Calculated properties

compound & space group & case & functional & remark & result & expt. \\
\hline
PbIn$_2$CaBr$_6$ & R3 & - & SevenNet-0 (machine-learned potential) & - & formation energy -1.28 eV per atom & - \\
ordered Hf$_{0.6}$Zr$_{0.4}$C(110) & I4/mmm & film 6.9 angstroms in thickness & HSE06 hybrid DFT & - & work function 3.81 eV & - \\
VGeO$_4$ & I$\bar{4}$ & neutral Ge$_{i}$, 30-atom supercell & B1WC & - & calculated gap between filled and empty levels 1.886 eV; net spin moment of the cell 7 μB; largest spin moment on one atom 1.812 μB & - \\
InAlAsSb & P3m1 & (11-20) surface, 4.3 Å film & HISS+SOC & - & ionization energy 5.85 eV & - \\
In$_3$ScY$_2$Se$_6$ & C2/m & - & r2SCAN meta-GGA & - & volume 27.6 Å³ per atom & - \\
Ga$_5$Cu$_2$Ba(010) & Immm & film 7.1 angstroms in thickness & HSE06 hybrid DFT & - & work function 3.63 eV & - \\
PtMo$_4$Ta$_5$(101) & P4/mmm & film 9.5 angstroms in thickness & r2SCAN meta-GGA & - & surface energy 3.19 J/m² & - \\
Y$_3$PTe$_2$(10$\bar{1}$0) & P$\bar{3}$m1 & film 3.6 angstroms in thickness & DFT (PBEsol) & - & surface energy 1.07 J/m² & - \\
TaMo2S6 & - & neutral S vacancy (next to 2 Mo and 1 Ta) in a sheet, 27-atom cell, from the pure elements & MS-PBEl & doubtful: it includes the strain energy of another functional's geometry & formation energy 2.66 eV & - \\
GaAl4P2Sb3 & Cm & (010) surface, 8.3 Å film & r2SCAN+rVV10 & - & ionization energy 5.30 eV & - \\
Ta & P63/mmc & (0001) surface, 5.0 Å film & spline MEAM (force field) & - & surface energy 3.94 J/m² & Ta (bcc, Im-3m): mean surface energy = 2.9 J/m² (value for 0 K) \\
Sn$_2$Ir$_2$Ba & Cmme & Ga$_{Sn}$ (4-fold site), site fraction 1/12 & AM05 & doubtful: it includes the strain energy of another functional's geometry & substitution energy 0.08 eV & - \\
CdBaOS & P6$_3$mc & - & SevenNet-0 (machine-learned potential) & - & shear modulus (Hill average) 17.88 GPa; Young's modulus (Hill average) 48.13 GPa; elastic constant C11 77.18 GPa; elastic constant C12 42.97 GPa; elastic constant C13 41.07 GPa; elastic constant C33 66.33 GPa & - \\
CuCaO$_2$(110) & Cmmm & film 18.9 angstroms in thickness & AM05 & doubtful: it includes the strain energy of another functional's geometry & surface energy 1.24 J/m² & - \\
SeS$_2$ (selenium disulphide) & P1 & I$_{S}$ (site 1 of 4), x_I = 6.25% & evGW@r2SCAN & - & calculated widest gap near the Fermi level 2.355 eV; calculated gap between filled and empty levels 2.355 eV & - \\
Cu$_3$GeTe$_4$ & I$\bar{4}$2m & neutral V$_{Cu}$ (site 1 of 2), 32-site supercell, all Δμ = 0 relative to the elemental phases & vdW-DF3-opt1 & doubtful: it includes the strain energy of another functional's geometry & formation energy 0.58 eV & - \\
CaPtAuAl2 & Fmm2 & - & HSE06 hybrid DFT & - & volume 19.7 Å³ per atom & - \\
Pt$_3$HfSe$_6$Te$_2$ & P3m1 & P$_{Se}$ (site 2 of 6), site fraction 1/18 & PET-MAD-S 1.6 (machine-learned potential) & doubtful: it includes the strain energy of another functional's geometry & substitution energy 0.77 eV & - \\
Na2ThF6 & P-31m & (11-20) surface, 8.4 Å film & r2SCAN+D3(BJ)-ATM+SOC & - & electron affinity 1.58 eV & - \\
In$_2$BaO$_4$ & P2$_1$/m & Si$_{In}$ (site 1 of 2), site fraction 1/8 & PET-OMat-S (machine-learned potential) & - & substitution energy -0.73 eV & - \\
BiPdSe(001) & P2$_1$3 & film 9.6 angstroms in thickness & r2SCAN meta-GGA & - & mean distance to the nearest neighbour 2.622 Å; distance between the film's outermost nuclei 8.035 Å; shortest distance between two atoms 2.560 Å & - \\
CeC3O6H3 & R3m & neutral H vacancy, 26-atom cell, from the pure elements & DFT (PBEsol) & - & formation energy 2.10 eV & - \\
InAg$_8$(001) & I4/mmm & film 4.1 angstroms in thickness & HSE06 hybrid DFT & - & calculated band gap 0.00 eV & - \\
CoPt2Cu4 & Immm & - & EAM (force field) & - & volume 12.0 Å³ per atom & - \\
AuPt$_2$ & P$\bar{3}$m1 & - & PET-OMat-S (machine-learned potential) & - & volume 16.3 Å³ per atom & - \\
NiPt$_3$Co$_2$(0001) & P$\bar{3}$m1 & film 6.4 angstroms in thickness & PBEsol+SOC & doubtful & density of states within about 0.2 eV of the Fermi level 1.289 states/eV per atom & - \\
Ni$_2$ScGe$_2$ & I4/mmm & - & SevenNet-l3i5 (machine-learned potential) & - & elastic constant C44 29.23 GPa; Poisson's ratio (Hill average) 0.405; longitudinal speed of sound in a polycrystal 4.672 km/s; transverse speed of sound in a polycrystal 1.865 km/s; elastic Debye temperature 254.2 K & - \\
Nb$_3$Ta$_2$Zr(110) & P4/mmm & film 7.0 angstroms in thickness & AM05 & - & work function 4.04 eV & - \\
Al$_3$PtWNb & R3m & - & HSE06 hybrid DFT & - & shear modulus (Hill average) 129.0 GPa; Young's modulus (Hill average) 318.3 GPa; energy of mixing from W2PtAl3 and Nb2PtAl3 in the R-3m structure -39.25 meV/atom; Poisson's ratio (Hill average) 0.234; longitudinal speed of sound in a polycrystal 6.035 km/s; transverse speed of sound in a polycrystal 3.557 km/s & - \\
CuAgAsO$_4$ & I$\bar{4}$ & Pt$_{Ag}$, site fraction 1/4 & r2SCAN+rVV10 & - & net spin moment of the cell 3 μB; largest spin moment on one atom 0.577 μB & - \\
Heusler FeCo2In & Fm-3m & - & r2SCAN meta-GGA & - & density of states within about 0.4 eV of the Fermi level 0.670 states/eV per atom; spin polarisation near the Fermi level -45.81 %; largest spin moment on one atom 3.029 μB & - \\
Hf2TaRu & P4/mmm & - & PET-MAD-S 1.6 (machine-learned potential) & - & lowest optical phonon at the zone centre (negative if imaginary) 101.3 cm⁻¹ & - \\